ScNiGe2 (R-3m); r²SCAN; Sc 3d contribution to N(E_F) in states per eV per Sc atom 0.66; Ni 3d contribution to N(E_F) in states per eV per Ni atom 0.32; Ge 4s contribution to N(E_F) in states per eV per Ge atom 0.008; Ge 4p contribution to N(E_F) in states per eV per Ge atom 0.19
Au4BaCa2La (R-3m, no. 166); r²SCAN; average Bader volume of Ba 27.8 Å3; average Bader volume of Ca 14.9 Å3; average Bader volume of La 22.2 Å3; average Bader volume of Au 34.5 Å3